Q: What does HSE06 on r2SCAN geometries give for a Ga atom (bonded to 4 O; 3.55 Å from the defect) at an O vacancy holding one H (charge -1; as H on metal; the missing O was bonded to 3 Ga; nearest metals Ga at 1.6 Å, Ga at 1.7 Å, Ga at 2.1 Å, Ga at 3.2 Å and Ga at 3.6 Å) in non-crystalline Ga-Zn oxide of metal composition Ga:Zn = 5:1 (remark: such values missed their lab check; a learned potential made the glass; metals trap two of the electrons)?
A: The quadrupole interaction constant C_Q of the ⁷¹Ga nucleus is 17.8 MHz.